First-principles data

crystal	symmetry	case	method	result
Lu2Cu6ScIn3O12	P-31m, no. 162	temperature: 300, grain: 50	Boltzmann equation in PET-MAD, on a structure that the potential relaxed and DFT didn't	lattice thermal conductivity in its best direction at 300 K by the Boltzmann equation in a learned potential 12.09 W/(m K); lattice thermal conductivity in its worst direction at 300 K by the Boltzmann equation in a learned potential 8.20 W/(m K); ratio of the best direction's lattice thermal conductivity to the worst's at 300 K by the Boltzmann equation in a learned potential 1.47; mean lattice thermal conductivity with one isotope of each element at 300 K by the Boltzmann equation in a learned potential 10.92 W/(m K); mean width of the phonons, as a share of their frequency, at 300 K by the Boltzmann equation in a learned potential 1.44 %; share of the heat-carrying phonons' scattering that is by four-phonon collisions at 300 K by the Boltzmann equation in a learned potential 11.5 %
CaNb2O4	Pmm2, no. 25	temperature: 300	Boltzmann equation in PET-MAD, on a structure that the potential relaxed and DFT didn't	lattice thermal conductivity in its best direction at 300 K by the Boltzmann equation in a learned potential 28.01 W/(m K); lattice thermal conductivity in its worst direction at 300 K by the Boltzmann equation in a learned potential 10.87 W/(m K); ratio of the best direction's lattice thermal conductivity to the worst's at 300 K by the Boltzmann equation in a learned potential 2.58; mean lattice thermal conductivity with one isotope of each element at 300 K by the Boltzmann equation in a learned potential 21.83 W/(m K); share of the lattice thermal conductivity that is tunnelling between modes at 300 K by the Boltzmann equation in a learned potential 0.97 %; share of the heat-carrying phonons' scattering that is by four-phonon collisions at 300 K by the Boltzmann equation in a learned potential 3.4 %